a shorted capacitor of wurtzite AlN (0001) between Ru(0001) electrodes, 8 cation planes thick, hcp Ru strained to fit the film, abrupt single-domain model, with 1/3 N added for each outermost cation at its top interface, polarized away from the top interface, at the interface that the polarization points away from by r2SCAN+rVV10 (remark: not checked against measurements) => interfacial N–Ru contact density (N in the film, Ru in the electrode) 16.0 per nm², minimum N(film)–Ru(electrode) interatomic distance d_min 1.98 Å, average N(film)–Ru(electrode) bond length 2.05 Å, interfacial Al–Ru contact density (Al in the film, Ru in the electrode) 12.0 per nm², minimum Al(film)–Ru(electrode) interatomic distance d_min 3.06 Å, average Al(film)–Ru(electrode) bond length 3.08 Å